Calculations on CH3NCH(ads) → CH3N(ads) + CH(ads) on mixed-terminated (Al/Rh) RhAl(110) with harmonic transition-state theory on rev-vdW-DF2 (remark: this method missed its lab check on barriers) yield a log₁₀ of the forward rate constant k_f (s⁻¹) at 200 °C of -2.5, a log₁₀ of the forward rate constant k_f (s⁻¹) at 300 °C of 0.2, a log₁₀ of the forward rate constant k_f (s⁻¹) at 400 °C of 2.1 and a log₁₀(k_−1/s⁻¹), reverse step, per site with θ = 1 for each reacting adsorbate, T = 300 °C of 3.7.
With r²SCAN+rVV10//rev-vdW-DF2, we obtain for the reaction Ru(CH2CHCH2)2* + O* → Ru(CH2CHCH2)(CH2CCH2)* + OH* on Ru(0001) (remark: this method puts whole depositions too far uphill) a reaction energy at infinite separation of the adsorbed species of 0.36 eV.
Calculations on the band of the antisymmetric C-H stretch of CH3 bonded to O (mixed with the symmetric C-H stretch of CH3 bonded to C; 2 modes per cell) at the reacting site after the step N-H* + Hf(MeCp)2Me(OMe) → N-Hf(MeCp)2(OMe)* + CH4 on β-phase Si3N4 (0001) surface with areal densities of 6.0 NH2/nm² and 6.0 NH/nm² (cell covering 1.5 square nanometres) with r²SCAN+rVV10 (remark: such values missed their lab check in r2SCAN+rVV10; the product may have lower forms) yield an intensity-weighted average harmonic wavenumber of 3018 1/cm, an anharmonicity-corrected wavenumber (Morse model) of 2885 1/cm and a harmonic band position after H → D exchange of 2239 1/cm.
With one-shot HSE06 on r²SCAN+rVV10 orbitals and geometries, we obtain for a vacuum-separated HfO2 (100) slab containing 4 cation planes and constructed from the nonpolar orthorhombic structure (space group Pbcn) (indexed with a = 4.9 Å, b = 5.7 Å, c = 5.2 Å, no adsorbates) (remark: not checked against measurements; the k-mesh can miss a band edge) an electron affinity measured from the bulk E_C to the mean of the two surface vacuum levels of 2.30 eV.
Calculations on an N atom (bonded to 2 C and Si, and to Si of the surface) of intact adsorbed SiH3(NiPr2) on dried amorphous SiO2, with strained, exposed Si and 1.4 free OH per nm² (coverage 0.69 per nm²) with HSE06 ΔSCF on r²SCAN+rVV10 geometries (remark: not checked against measurements; one small patch, and a learned potential made the glass; the surface is metastable, as it has a lower form; at best metastable, as a reacted form is lower) yield a ΔE_B(N 1s) relative to gaseous SiH3(NiPr2) (reference N bound to 2 C and Si) of 2.17 eV.
With r²SCAN+rVV10, we obtain for Zn/Ge co-substituted wurtzite AlN with cation-site fractions of 8.33% Zn and 8.33% Ge (σ = 0, single SQS configuration, Al40Zn4Ge4N48) an average Bader charge per Al atom of 2.50 e, an average Bader charge per Zn atom of 1.10 e, an average Bader charge per Ge atom of 2.07 e and an average Bader charge per N atom of -2.35 e.
With PBE0-D3(BJ), we obtain for the gas-phase reaction La(OMe)3 → LaH(OMe)2 + HCHO (remark: not checked against measurements) a reaction enthalpy change, ΔH_rxn (298 K) of 275.1 kJ mol⁻¹ and a ΔS of reaction at T = 298 K and p = 1 bar of 152 J/(mol K).
Calculations on SiFI3 adsorbate on TaSi2(10-12), Si-terminated with RPBE//rev-vdW-DF2 (remark: the same calculation in rev-vdW-DF2 missed its lab check) yield an E_ads (negative if bound) of 0.31 eV and a formation energy relative to HF(g), SiH4(g), HI(g) and H2(g) of -2.50 eV.
Calculations on a Zn atom (bonded to 4 O; 3.50 Å from the defect) at interstitial H (charge -1; as H on metal; nearest metals Zn at 1.7 Å, Zn at 1.7 Å, In at 2.8 Å, Ga at 3.0 Å and Zn at 3.4 Å) in amorphous 1:1:4 indium-gallium-zinc oxide with r2SCAN meta-GGA (remark: not checked against measurements; a learned potential made the glass; usually not the lowest form at this charge; without the cell's charged background, about 0.2 eV higher per unit of positive charge; with the core hole its sign may differ) yield a Zn 1s binding energy shift in the initial-state approximation, relative to the Zn mean in the pristine film of -0.43 eV and a defect-induced initial-state shift in the Zn 1s binding energy of the same atom of -0.01 eV.
With ωB97M-V//ωB97X-D3(BJ), we obtain for gaseous SiMe2(SMe) (name: (methanethiolato)dimethylsilicon) (remark: not checked against measurements) a first vertical ionization energy of 6.98 eV, an adiabatic ionisation potential (AIP) of 5.90 eV, a VEA of 0.64 eV, an adiabatic electron affinity (EA_a) of 1.38 eV and a VDE of the anion of 2.04 eV.
With HSE06-D3//r²SCAN+rVV10, we obtain for (3-aminopropyl)triethoxysilane adsorbed on hydroxylated anatase TiO2(001), with 4.7 terminal OH per nm² (undissociated, 0.78 molecules/nm²) (remark: not checked against measurements; the real surface's reconstruction is left out) an adsorption energy E_ads (negative = exothermic) of -2.00 eV.
Calculations on the gas-phase dissociative electron attachment e⁻ + MoOCl(OiPr) → MoOCl + OiPr⁻ with r²SCAN-D4//ωB97X-D3(BJ) (remark: not checked against measurements) yield a thermodynamic threshold energy at 0 K of 2.46 eV.